Calculated properties

Crystal	Space group	Case	Method	Remark	Result
Nb2WCN2	P-6m2, hexagonal	(11-20) surface plane, 4.4 Å slab	r²SCAN+SOC	-	density of electronic states g(E) within roughly 0.2 eV on either side of the Fermi level 0.655 states/eV per atom
Pd3Cu	P6_3/mmc, hexagonal	(0001) surface plane, 11.1 Å slab	HSE06	-	density of electronic states g(E) within roughly 0.2 eV on either side of the Fermi level 0.622 states/eV per atom
ordered Zr0.5Ti0.5SSe	P2/m, monoclinic	-	rev-vdW-DF2	-	density of electronic states g(E) within roughly 0.2 eV on either side of the Fermi level 0.134 states/eV per atom
Au3SbBi2	Cmcm, orthorhombic	(100) surface plane, 20.4 Å slab	HSE06	-	density of electronic states g(E) within roughly 0.2 eV on either side of the Fermi level 0.393 states/eV per atom
Au4Cu2Zn3	-	(001) film, about 12 Å thick (on the ordered crystal's own axes), with Cd for the outermost Au	BEEF-vdW	-	density of electronic states g(E) within roughly 0.2 eV on either side of the Fermi level 0.316 states/eV per atom
HfNb2Si2	P4/mbm, tetragonal	(100) surface plane, 10.2 Å slab	HISS+SOC	-	density of electronic states g(E) within roughly 0.2 eV on either side of the Fermi level 0.484 states/eV per atom
HfTi2C3	I4/mmm	(100) surface, 9.4 Å film	HSEsol	-	density of electronic states g(E) within roughly 0.2 eV on either side of the Fermi level 0.229 states/eV per atom
Hf2Mn3Fe	-	(10-10) film, around 12 Å in thickness, indices relative to the ordered structure's axes, outermost Mn exchanged for Cr	PBEsol	doubtful	density of electronic states g(E) within roughly 0.2 eV on either side of the Fermi level 1.031 states/eV per atom; spin polarisation near the Fermi level 1.09 %; maximum local spin moment 1.733 μ_B
ordered Hf0.5Ti1.5CAs	P3m1, trigonal	(11-20) surface plane, 8.0 Å slab	PBEsol	-	density of electronic states g(E) within roughly 0.2 eV on either side of the Fermi level 0.394 states/eV per atom
ordered ZrIn0.5Al0.5	P4/mmm, tetragonal	-	r²SCAN+rVV10	-	density of electronic states g(E) within roughly 0.2 eV on either side of the Fermi level 0.653 states/eV per atom; avg. Fermi velocity vF 4.255 10⁵ m/s
Ti5Ru4Zn	P4/mmm, tetragonal	(101) surface plane, 9.0 Å slab	HSE06	-	density of electronic states g(E) within roughly 0.2 eV on either side of the Fermi level 0.303 states/eV per atom
Co2PtAl3	P4/mmm, tetragonal	(110) surface plane, 7.9 Å slab	HISS	-	density of electronic states g(E) within roughly 0.2 eV on either side of the Fermi level 0.263 states/eV per atom; spin polarisation near the Fermi level 9.70 %; maximum local spin moment 1.815 μ_B
ZrIn2	-	(001) film, roughly 14 angstroms thick	r2SCAN	-	density of electronic states g(E) within roughly 0.2 eV on either side of the Fermi level 0.365 states/eV per atom
ordered CrTa0.5Nb0.5C2	R-3m, rhombohedral	(11-20) surface plane, 6.1 Å slab	r²SCAN+rVV10	-	density of electronic states g(E) within roughly 0.2 eV on either side of the Fermi level 0.410 states/eV per atom; spin polarisation near the Fermi level 60.85 %; maximum local spin moment 2.602 μ_B
Hf2Ti4In2C	I4/mmm, tetragonal	-	r2SCAN	-	density of electronic states g(E) within roughly 0.2 eV on either side of the Fermi level 0.886 states/eV per atom
ScPtAgIn	F-43m, cubic	-	TM	-	density of electronic states g(E) within roughly 0.2 eV on either side of the Fermi level 0.514 states/eV per atom; avg. Fermi velocity vF 5.676 10⁵ m/s
Cs2WBr6	Fm-3m	(111) surface, 6.1 Å film	LDA+SOC	-	density of electronic states g(E) within roughly 0.2 eV on either side of the Fermi level 1.130 states/eV per atom
Ca3PdCu	P21/m	(010) surface, 6.3 Å film	HSE06	-	density of electronic states g(E) within roughly 0.2 eV on either side of the Fermi level 0.497 states/eV per atom
MoRh4Pt4	I4/mmm	(100) surface, 16.3 Å film	MS-B86bl	-	density of electronic states g(E) within roughly 0.2 eV on either side of the Fermi level 1.120 states/eV per atom
Cr4Fe	C2/m	(100) surface, 11.5 Å film	TM	-	density of electronic states g(E) within roughly 0.2 eV on either side of the Fermi level 0.988 states/eV per atom; spin polarisation near the Fermi level 27.66 %; maximum local spin moment 1.768 μ_B
BaRuCoO5	C2/c, monoclinic	(010) surface plane, 9.3 Å slab	r2SCAN	doubtful	density of electronic states g(E) within roughly 0.2 eV on either side of the Fermi level 0.400 states/eV per atom; spin polarisation near the Fermi level -49.95 %; maximum local spin moment 2.787 μ_B
NbNiAs	-	(100) film, about 9 Å thick, with phosphorus in place of the outermost arsenic	PBEsol	-	density of electronic states g(E) within roughly 0.2 eV on either side of the Fermi level 0.580 states/eV per atom
Y3GeTe2	P-3m1, trigonal	(11-20) surface plane, 8.5 Å slab	LDA	-	density of electronic states g(E) within roughly 0.2 eV on either side of the Fermi level 0.519 states/eV per atom
IrNi	I4_1/amd, tetragonal	(001) surface plane, 11.2 Å slab	MS-B86bl	-	density of electronic states g(E) within roughly 0.2 eV on either side of the Fermi level 1.325 states/eV per atom
LaYAgAl	F-43m, cubic	(110) surface plane, 10.4 Å slab	PBEsol	-	density of electronic states g(E) within roughly 0.2 eV on either side of the Fermi level 1.007 states/eV per atom
ordered Zr0.5Ti0.5As	P-3m1, trigonal	-	SG4	-	density of electronic states g(E) within roughly 0.2 eV on either side of the Fermi level 0.365 states/eV per atom
Cu3Zn	P6_3/mmc, hexagonal	(10-10) surface plane, 8.8 Å slab	PBEsol	-	density of electronic states g(E) within roughly 0.2 eV on either side of the Fermi level 0.325 states/eV per atom
MgYNiCu	F-43m	(110) surface, 6.9 Å film	LDA	-	density of electronic states g(E) within roughly 0.2 eV on either side of the Fermi level 0.675 states/eV per atom
Fe4PtNi3	R3m, rhombohedral	(11-20) surface plane, 6.4 Å slab	r2SCAN	-	density of electronic states g(E) within roughly 0.2 eV on either side of the Fermi level 0.744 states/eV per atom; spin polarisation near the Fermi level -61.65 %
Ag5Al3	R3m, rhombohedral	-	HSE06	-	density of electronic states g(E) within roughly 0.2 eV on either side of the Fermi level 0.292 states/eV per atom
BaCaZn	P4/nmm, tetragonal	(110) surface plane, 5.4 Å slab	r2SCAN	-	density of electronic states g(E) within roughly 0.2 eV on either side of the Fermi level 1.046 states/eV per atom
WMo2Ge4Si2	Fmm2, orthorhombic	(100) surface plane, 9.2 Å slab	r2SCAN	-	density of electronic states g(E) within roughly 0.2 eV on either side of the Fermi level 0.561 states/eV per atom